Computed values

Within r2SCAN, MgInCu$_4$ [F$\bar{4}$3m] is found to have a formation energy of -0.1 eV/atom.
ordered SnSe$_{1.5}$S$_{0.5}$ [Fmm2] was studied in HSE06, where its formation energy equals -0.2 eV/atom.